{"formula": "FeSi-type ZrSb", "xc": "DFT (r2SCAN)", "density of states within about 0.4 eV of the Fermi energy [states/eV per atom]": 0.411}